Computed values

With r2SCAN, we obtain for LiNbB3H (Cmcm) a modulus of elasticity in shear of 90 GPa and an E of 213 GPa.
With r²SCAN+rVV10, we obtain for Rb2TlBiS3 (P-1) a modulus of elasticity in shear of 9.7 GPa and an E of 24.7 GPa.
With PBE, we obtain for PdGa (P213) a modulus of elasticity in shear of 51 GPa and an E of 135 GPa.
With PBE, we obtain for HfRh (Cmcm) a modulus of elasticity in shear of 33.6 GPa and an E of 94 GPa.
With r²SCAN+rVV10, we obtain for Li2SrGeTe4 (I-42m) a modulus of elasticity in shear of 15 GPa and an E of 39 GPa.
With r2SCAN, we obtain for Sn3Zn5Ni8 (Pm-3m) a modulus of elasticity in shear of 37 GPa and an E of 103 GPa.
Calculations on rutile CrO2 (P42/mnm) with PBE yield a modulus of elasticity in shear of 118 GPa and an E of 302 GPa.
With r2SCAN, we obtain for EuCaO2 (R-3m) a modulus of elasticity in shear of 71.8 GPa and an E of 177 GPa.
With r²SCAN+rVV10, we obtain for Hg3Tl2Se4 (C2/c) a modulus of elasticity in shear of 13 GPa and an E of 34 GPa.
With r2SCAN, we obtain for Ni2CoLuB2 (P6/mmm) a modulus of elasticity in shear of 135 GPa and an E of 336 GPa.
With r²SCAN+rVV10, we obtain for K3Au3Bi2 (I-43m) a modulus of elasticity in shear of 9 GPa and an E of 25 GPa.
With r²SCAN+rVV10, we obtain for Zr2(CN2)N2 (P-3m1) a modulus of elasticity in shear of 27 GPa and an E of 76 GPa.
With r2SCAN, we obtain for Be3Ti4Si3 (P2_1/m) a modulus of elasticity in shear of 93 GPa and an E of 229 GPa.
With r2SCAN, we obtain for Ni6TiSi (Fm-3m) a modulus of elasticity in shear of 108 GPa and an E of 280 GPa.
With r2SCAN, we obtain for ZnLuSi (I4_1md) a modulus of elasticity in shear of 65 GPa and an E of 160 GPa.
With r2SCAN, we obtain for Mg2TiO4 (Pnma) a modulus of elasticity in shear of 58 GPa and an E of 150 GPa.